* Ta3GeSi5, (001) film, about 13 Å thick ({0001} on the underlying hexagonal axes), with Ga for the outermost Si: WC work function 3.93 eV
* Ca5Mg4Y (P4/mmm), (110) surface, 10.9 Å film: HSEsol work function 3.03 eV
* (10-10)-oriented Hf2Mn3Fe surface (P6_3/mmc), 8.3 Å film: PBEsol work function 3.84 eV
* (010)-oriented Ge9C surface (Cm), 5.8 Å film: HSE03 work function 4.91 eV
* (110)-oriented Au2GaSn2 surface (Cmc2_1), 8.1 Å film: r2SCAN+rVV10 work function 4.32 eV
* (11-20)-oriented Rh3Cu surface (R-3m), 13.3 Å film: BEEF-vdW work function 4.84 eV
* Ta4N5, (100)-oriented film, about 14 Å thick, with C for the outermost N: r2SCAN (remark: doubtful) work function 3.66 eV
* (0001)-oriented NiCu2Sn4 surface (R-3m), 8.8 Å film: HSE06 work function 4.07 eV
* (100)-oriented CaIn2Ir4Ge4 surface (I-42m), 10.3 Å film: r2SCAN work function 4.60 eV
* Sc2AuGa3 (P3m1), (11-20) surface, 8.6 Å film: r2SCAN+SOC work function 4.34 eV
* (100)-oriented In3BiTe4 surface (I4/mmm), 9.4 Å film: HSE06 work function 4.37 eV
* Ca, (0001) film, about 13 Å thick, with Sr for the outermost Ca: LDA work function 3.01 eV
* RhGe (Pnma), (001) surface, 12.9 Å film: optB88-vdW work function 4.57 eV
* (110)-oriented Zr5Fe4Co surface (P4/mmm), 8.8 Å film: r2SCAN+rVV10 work function 4.21 eV
* Lu5Ir2 (C2/c), (001) surface, 7.0 Å film: PBEsol work function 3.36 eV
* (11-20)-oriented SrCa2Zn2Si2 surface (R-3m), 8.3 Å film: HSE06 work function 3.07 eV
* (110)-oriented V3AsN surface (Cmcm), 8.8 Å film: HSEsol work function 3.95 eV
* (110)-oriented MoCo2Al surface (P4/mmm), 9.5 Å film: r2SCAN work function 4.63 eV
* (101)-oriented CaTaIr surface (P4/nmm), 7.5 Å film: PBEsol work function 3.73 eV
* Zr2VN2 (C2/m), (110) surface, 8.2 Å film: r2SCAN+SOC work function 2.90 eV
* (100)-oriented MgPt2In surface (I4/mmm), 4.2 Å film: PBEsol work function 4.08 eV
* (11-20)-oriented SrTiSb2 surface (R-3m), 6.2 Å film: WC work function 3.25 eV
* (110)-oriented Co3Al2Si surface (P4/mmm), 7.9 Å film: LDA work function 5.00 eV
* (010)-oriented TiPt2 surface (Immm), 7.5 Å film: r2SCAN work function 4.53 eV
* (100)-oriented Fe3Al4 surface (I4/mmm), 5.9 Å film: HSE06 (remark: doubtful: the cells may be in different spin or electronic states, so their differences needn't come from the stated change) work function 3.97 eV
* (11-20)-oriented RuCu surface (P-6m2), 3.9 Å film: r2SCAN work function 4.40 eV
* (100)-oriented TaRu2Ge surface (I4/mmm), 8.3 Å film: r2SCAN work function 4.54 eV
* (101)-oriented BaCo2Si2 surface (I4/mmm), 11.1 Å film: v2-sregTM work function 4.10 eV
* (010)-oriented SnSi3CGe3 surface (Amm2), 16.5 Å film: r2SCAN work function 4.71 eV
* SrRuSi2, (010)-oriented film, about 8 Å thick (on the ordered crystal's own axes), with Fe for the outermost Ru: HSE06 (remark: doubtful) work function 3.29 eV
* (101)-oriented NiCu4 surface (I4/mmm), 7.4 Å film: r2SCAN+rVV10 work function 4.66 eV
* Pd3Ni, (0001)-oriented film, about 9 Å thick, with Co for the outermost Pd: SOGGA work function 4.87 eV